DFT (LDA) predicts that a neutral Ta monovacancy (V_Ta) (4-fold site) in pentatantalum trisilicide [Fmmm] (32-atom host supercell) has a mean density of states in a window of roughly ±0.4 eV centred on EF of 0.367 states/eV per atom.
PBE+D3(BJ) predicts that neutral Sn on the S site (Sn_S) (site 3 of 4) in Sn₄S₄Se₃Te [P3m1] (36-atom host supercell) has a mean density of states in a window of roughly ±0.4 eV centred on EF of 0.291 states/eV per atom.
r²SCAN+rVV10 predicts that TiMoSe2Te2 [P3m1] has a mean density of states in a window of roughly ±0.4 eV centred on EF of 0.305 states/eV per atom.
DFT-PBE predicts that a Ge-on-Al substitution (Ge_Al) in MgCu2-type CaAl₂ (1/16 substitution) has a mean density of states in a window of roughly ±0.4 eV centred on EF of 0.473 states/eV per atom.
DFT-PBE predicts that a neutral Al monovacancy (V_Al) (site 2 of 4) in Cu₃Al₅ [Pmm2] (32-atom host supercell) has a mean density of states in a window of roughly ±0.4 eV centred on EF of 0.338 states/eV per atom.
DFT (LDA) predicts that GeSn₃ [P2/m] has a mean density of states in a window of roughly ±0.4 eV centred on EF of 0.126 states/eV per atom.
PBE+D3(BJ) predicts that a Se-on-S substitution (Se_S) in HfSTe [P-6m2] (1/8 substitution) has a mean density of states in a window of roughly ±0.4 eV centred on EF of 0.547 states/eV per atom.
revPBE predicts that CoAl₃ [Pm-3m] has a mean density of states in a window of roughly ±0.4 eV centred on EF of 0.390 states/eV per atom.
rev-vdW-DF2 gives a neutral O interstitial (Oᵢ) in 2H-tantalum diselenide [P6₃/mmc] (24-atom host supercell) a mean density of states in a window of roughly ±0.4 eV centred on EF of 0.462 states/eV per atom.
DFT-r2SCAN predicts that HfWC [P3m1] has a mean density of states in a window of roughly ±0.4 eV centred on EF of 0.311 states/eV per atom.
PW91 predicts that a neutral Hf monovacancy (V_Hf) (next to 4 C and 2 N) in Hf₄C₃N [Pm-3m] (32-atom host supercell) has a mean density of states in a window of roughly ±0.4 eV centred on EF of 0.182 states/eV per atom.
DFT (LDA) gives a two-dimensional crystal of Ta₃Te₄S₂ a mean density of states in a window of roughly ±0.4 eV centred on EF of 0.525 states/eV per atom.